hybrid DFT (HSE06) gives a N–O defect pair (N_{i}–O_{i}) in 4H-SiC (4H polytype, charge 0, spin 1/2, about Cs symmetry, nucleus: Si with 1 N at 1.72 Å and 3 C at 1.84 to 1.88 Å, 1.72 Å from the atom with the most spin) (remark: this charge is never the stable one; the isotropic part lacks core polarization) a ²⁹Si principal hyperfine coupling constant (smallest in magnitude) of 14.0 MHz, a ²⁹Si A-tensor principal component of second-largest magnitude of 14.3 MHz and a largest-magnitude principal component of A(²⁹Si) of 14.4 MHz.

HSE06-D3(BJ)//r²SCAN+rVV10 with a ωB97M-V cluster correction gives the reaction Ge2H6(g) → GeH3* + GeH3* (dissociative adsorption; GeH3 goes to the Ga atom and GeH3 to the Si atom) at the two atoms of one dimer (bare Si and bare Ga) on otherwise H-covered Si(001)-2×1 (2.36 nm² cell) (remark: r2SCAN+rVV10 missed its lab check on barriers) an activation barrier relative to the adsorbed state of 0.86 eV, an apparent barrier referenced to separated reactants of 0.22 eV, a reverse activation energy of 1.32 eV and an effective energy barrier (largest climb from any state to any later state on the path) of 0.86 eV.

rev-vdW-DF2 gives an ordered monolayer of the sulfonic acid C4H10O3S (R-SO3H → RSO3* + ½ H2, R = butyl) on Ru(0001) (clean surface) (3.97 molecules per nm², 1 per cell) (remark: this kind of calculation missed its lab check) a molecular layer thickness, taken as the vertical distance from the uncoated surface's top atom to the layer's top atom, H not counted of 6.8 angstrom.

HSE06 on r²SCAN geometries gives a Ga atom (bonded to 4 O; 2.44 Å from the defect) at interstitial H (charge +1; as a hydroxyl; nearest metals Ga at 2.4 Å, In at 2.5 Å, Ga at 2.6 Å, In at 2.7 Å and Ga at 2.8 Å) in amorphous indium gallium oxide with an atomic In:Ga ratio of 1:2 (remark: such values missed their lab check; a learned potential made the glass) a C_Q (e²qQ/h) of ⁷¹Ga of -8.0 MHz.

B2GP-PLYP-D3(BJ)//ωB97X-D3(BJ) gives the gas-phase dissociative electron attachment e⁻ + BCl2(acac) → BCl(acac) + Cl⁻ (acac: acetylacetonato) (remark: not checked against measurements) a thermodynamic threshold (T = 0 K) of -0.17 eV.

transition-state theory on r²SCAN+rVV10 gives the reaction Hf(NMe2)4 → Hf(NMe2)3* + NMe2* (Hf(NMe2)4 = tetrakis(dimethylamido)hafnium) at a full inhibitor layer of trimethoxy(phenyl)silane (bound by SiPh(OMe)3 → SiC9H13O3* + ½ H2; 1.3 per nm²) on bare (110) face of tungsten (1.48 nm² cell, gas at 10 Pa) (remark: not checked against measurements; with estimated vibrations) a log10 of the prefactor of the reaction from the adsorbed state in s⁻¹ at 250 °C of 8.2 and a log10[k(250 °C)/s⁻¹] for the adsorbed precursor state reacting of -1.9.

optB88-vdW//r²SCAN+rVV10 gives the reaction O-H* + Hf(MeCp)2Me(OMe) → O-Hf(MeCp)2Me* + MeOH (Hf(MeCp)2Me(OMe) = methoxo(methyl)bis(methylcyclopentadienyl)hafnium) on amorphous Ta2O5 surface with an OH density of 4.7 nm⁻² (1.27 nm² cell) (remark: not checked against measurements; one patch of a glass that a learned potential made; the slab has a lower form) an E(adsorbed products) − E(separated reactants) of -1.45 eV, a net reaction energy with reactants and products at infinite separation of -1.27 eV and a byproduct desorption energy, E_des of 0.18 eV.

ωB97M-V//ωB97X-D3(BJ) predicts that gaseous MoCl5(NHMe2)⁺ (singlet, cation of: pentachloro(dimethylamine)molybdenum) (remark: a ground state's spin is unsure) has an electronic energy of the triplet state with respect to the singlet state of 0.08 eV.

rev-vdW-DF2 gives the Mo(110) slab with a single As-for-Mo substitution at 4.4 Å depth a Δz of As from the topmost clean-surface atoms (positive outward) of -4.44 angstrom, an off-site displacement of As of 0.07 angstrom, a shortest As–Mo distance of 2.70 angstrom, a partial charge on As from Bader analysis of -0.66 e and a maximum displacement of the host atoms of 0.05 angstrom.

ωB97M-V//PBE0-D3(BJ) predicts that the gas-phase reaction SiCl3(NiPr2) → SiCl3(NHiPr) + propene (remark: not checked against measurements) has a reaction enthalpy at 298 K of 60.1 kJ mol⁻¹, a reaction Gibbs free energy at 298 K and 1 bar of 0.0 kJ mol⁻¹, a reaction Gibbs free energy at 500 K and 1 bar of -41 kJ mol⁻¹ and a reaction Gibbs free energy at 700 K and 1 bar of -81 kJ mol⁻¹.

scalar-relativistic MP2 gives the Kr + In system (two neutral atoms in free space) (lowest electronic state found, classical scattering by the repulsive part of the potential, by centre-of-mass energy) (remark: not checked against measurements) a momentum transfer cross-section σ_mt at a collision energy of 100 eV of 5.09 Å², a momentum transfer cross-section σ_mt at a collision energy of 300 eV of 3.15 Å², a momentum transfer cross-section σ_mt at a collision energy of 1000 eV of 1.77 Å² and a momentum transfer cross-section σ_mt at a collision energy of 3000 eV of 0.921 Å².

hybrid DFT (HSE06) predicts that interstitial Ru in diamond cubic Si [Fd-3m] (charge 0, spin 1, about Td symmetry, nucleus: Si with 4 Si at 2.35 to 2.39 Å and 1 Ru at 2.74 Å, 2.74 Å from the atom with the most spin, mean of 6 alike) (remark: the isotropic part lacks core polarization) has a ²⁹Si principal hyperfine coupling constant (smallest in magnitude) of 0.13 MHz, a ²⁹Si A-tensor principal component of second-largest magnitude of -1.02 MHz and a largest-magnitude principal component of A(²⁹Si) of -1.51 MHz.